Computed values

amorphous InGaZnO4 (cooled at 3 K/ps), O atom (bonded to 1 In, 2 Ga and 1 Zn; to 1 In and 2 Ga without the defect; 2.45 Å from the defect) at interstitial H (charge -1; as H on metal; nearest metals In at 1.8 Å, Ga at 2.1 Å, Ga at 2.6 Å, Ga at 2.8 Å and Ga at 2.8 Å) | HSE06 on r2SCAN geometries (remark: such values missed their lab check; a learned potential made the glass; usually not the lowest form at this charge; includes a lasting rearrangement of the glass) | C_Q (e²qQ/h) of ¹⁷O 2.99 MHz